Calculated properties

According to PET-OMat-S (machine-learned potential), In₂Cu₂BiSb [P4̄m2] has a mixing enthalpy with respect to F4̄3m InCuSb and F4̄3m InCuBi of 0.209 meV/atom.
According to BEEF-vdW, In₄Cu₄BiSb₃ [P4̄3m] (remark: doubtful: it includes the strain energy of another functional's geometry) has a mixing enthalpy with respect to F4̄3m InCuSb and F4̄3m InCuBi of 1.018 meV/atom.